DFT results

Compound & Space group & Method & Largest on-site spin moment [μ_B] \\
\hline
CrF6MgNa & P321 & r2SCAN & 2.870 \\